First-principles data

- Mn2Ni3Cu (P4/mmm, #123), on the lattice of Mn2Pd3Cu: GGA-PBEsol calculated band gap E_g 0.00 eV
- HfTiSe4 (C2/m, #12), on the lattice of HfSnSe4: r2SCAN+rVV10 calculated band gap E_g 0.27 eV
- Cu4Hg2SiGeS8 (Pm, #6), +1% uniaxial strain along [100]: CAM-B3LYP calculated band gap E_g 4.27 eV
- Sb4S5 (P21, #4), at 1 GPa: N12-SX calculated band gap E_g 1.88 eV
- TiPtSSe3 (P3m1), on the lattice of ZrPtSSe3: rVV10 calculated band gap E_g 0.00 eV
- TaNbAsP (Pc, #7): WC calculated band gap E_g 0.00 eV
- HfZrPtS6 (P3m1, #156): HSE06+D3(BJ) calculated band gap E_g 0.98 eV
- Hf2PtS5Se (P3m1, #156), +2% uniaxial strain along [1-100]: DD-RSH-CAM calculated band gap E_g 1.28 eV
- Mg3Pt2Cu (P4/mmm, #123): GGA-PBEsol calculated band gap E_g 0.00 eV
- PbSn (R-3m, #166), -3% uniaxial strain along [1-100], other dimensions held: HSE calculated band gap E_g 0.00 eV
- YAgOS (R-3m, #166): GW (G0W0 from HSE06) calculated band gap E_g 2.34 eV
- WRu3N4 (P3m1, #156), on the lattice of WMo3N4: r²SCAN calculated band gap E_g 0.00 eV